RPBE run on NdFe6Ga6 (space group Immm), compare: mixture (remark: 4f moments left out) finished: largest moment on an atom in RPBE = 2.12 μB